Formula & Symmetry & Theory & V/N [Å³ per atom] \\
\hline
O$_6$RaSb$_2$ & P$\bar{3}$1m & PBEsol & 16 \\